First-principles data

r²SCAN+rVV10 gives C12H8N2O6U (Cc, monoclinic) an electron density of states mass of 32 m_e, an effective density of conduction states at 300 K of 4.6e+21 per cm³, a distance to the next conduction band of 0.00 eV, a hole density of states mass of 25 m_e, an effective density of valence states at 300 K of 3.1e+21 per cm³ and a distance to the next valence band of 0.00 eV.
r²SCAN+rVV10 predicts that TlSmSnBr6 (P312, trigonal) has an electron density of states mass of 7.5 m_e, an effective density of conduction states at 300 K of 5.1e+20 per cm³, a distance to the next conduction band of 0.01 eV, a hole mass of 2.1 m_e, a hole density of states mass of 2.1 m_e and an effective density of valence states at 300 K of 7.6e+19 per cm³.
r²SCAN+rVV10 predicts that WOBr4 (tungsten(VI) oxytetrabromide) (I4/m, tetragonal) has an electron density of states mass of 1.4 m_e, an effective density of conduction states at 300 K of 4e+19 per cm³, a distance to the next conduction band of 0.18 eV, a hole mass of 1.4 m_e, a hole density of states mass of 3.4 m_e and an effective density of valence states at 300 K of 1.6e+20 per cm³.
r²SCAN+rVV10 predicts that C13H14N2O2S (P21, monoclinic) has an electron density of states mass of 2.1 m_e, an effective density of conduction states at 300 K of 7.7e+19 per cm³, a distance to the next conduction band of 0.05 eV, a hole mass of 13 m_e, a hole density of states mass of 7.6 m_e and an effective density of valence states at 300 K of 5.3e+20 per cm³.
r2SCAN predicts that Na3SbO3 (I-43m, cubic) has an electron density of states mass of 13 m_e, an effective density of conduction states at 300 K of 1.2e+21 per cm³, a distance to the next conduction band of 0.00 eV, a hole mass of 6.6 m_e, a hole density of states mass of 19 m_e and an effective density of valence states at 300 K of 2e+21 per cm³.
r2SCAN gives CuGaAlO4 (P4122, tetragonal) an electron density of states mass of 26 m_e, an effective density of conduction states at 300 K of 3.3e+21 per cm³, a distance to the next conduction band of its spin of 0.00 eV, a hole mass of 46 m_e, a hole density of states mass of 29 m_e and an effective density of valence states at 300 K of 4e+21 per cm³.
r2SCAN gives ordered Ge0.5Si0.5 (Pmma, orthorhombic) an electron density of states mass of 0.77 m_e, an effective density of conduction states at 300 K of 1.7e+19 per cm³, a distance to the next conduction band of 0.00 eV, a hole mass of 0.24 m_e, a hole density of states mass of 0.40 m_e and an effective density of valence states at 300 K of 6.3e+18 per cm³.
r2SCAN predicts that CaMg3Ta2N6 (C2/m) has an electron density of states mass of 0.60 m_e, an effective density of conduction states at 300 K of 1.2e+19 per cm³, a distance to the next conduction band of 0.56 eV, a hole mass of 0.76 m_e, a hole density of states mass of 1.2 m_e and an effective density of valence states at 300 K of 3.2e+19 per cm³.
r2SCAN gives Cm(CN2)F (Cmcm, orthorhombic) an electron density of states mass of 1.4 m_e, an effective density of conduction states at 300 K of 4.2e+19 per cm³, a distance to the next conduction band of its spin of 0.31 eV, a hole mass of 1.2 m_e, a hole density of states mass of 1.3 m_e and an effective density of valence states at 300 K of 3.9e+19 per cm³.
r²SCAN+rVV10 gives Cs2CaPuBr6 (Fm-3m) an electron density of states mass of 0.23 m_e, an effective density of conduction states at 300 K of 2.8e+18 per cm³, a distance to the next conduction band of its spin of 0.06 eV, a distance to the conduction bottom of the other spin of 0.11 eV, a hole mass of 47 m_e and a hole density of states mass of 22 m_e.
r2SCAN gives SrCuAs (P63/mmc) an electron density of states mass of 2.2 m_e, an effective density of conduction states at 300 K of 8e+19 per cm³, a distance to the next conduction band of 0.26 eV, a hole mass of 0.22 m_e, a hole density of states mass of 0.43 m_e and an effective density of valence states at 300 K of 7e+18 per cm³.
r²SCAN+rVV10 predicts that NaInBr2 (Fd-3m, cubic) has an electron density of states mass of 0.51 m_e, an effective density of conduction states at 300 K of 9e+18 per cm³, a distance to the next conduction band of 0.59 eV, a hole mass of 1.8 m_e, a hole density of states mass of 9.1 m_e and an effective density of valence states at 300 K of 6.9e+20 per cm³.
r²SCAN+U predicts that MgV4O8 (C2) has an electron density of states mass of 5.7 m_e, an effective density of conduction states at 300 K of 3.4e+20 per cm³, a distance to the next conduction band of its spin of 0.02 eV, a hole mass of 27 m_e, a hole density of states mass of 20 m_e and an effective density of valence states at 300 K of 2.2e+21 per cm³.
r²SCAN+U predicts that Cu5Cr2O2(PO4)4 (C2, monoclinic) has an electron density of states mass of 17 m_e, an effective density of conduction states at 300 K of 1.7e+21 per cm³, a distance to the next conduction band of its spin of 0.60 eV, a hole mass of 9.7 m_e, a hole density of states mass of 6.4 m_e and an effective density of valence states at 300 K of 4.1e+20 per cm³.
r²SCAN+rVV10 predicts that C3H4AgN3 (Pna21, orthorhombic) has an electron density of states mass of 1.3 m_e, an effective density of conduction states at 300 K of 3.9e+19 per cm³, a distance to the next conduction band of 0.47 eV, a hole mass of 4.8 m_e, a hole density of states mass of 16 m_e and an effective density of valence states at 300 K of 1.6e+21 per cm³.
r²SCAN+rVV10 gives Fr2Se2 (Immm, orthorhombic) an electron density of states mass of 0.93 m_e, an effective density of conduction states at 300 K of 2.2e+19 per cm³, a distance to the next conduction band of 1.43 eV, a hole mass of 1.3 m_e, a hole density of states mass of 1.3 m_e and an effective density of valence states at 300 K of 3.8e+19 per cm³.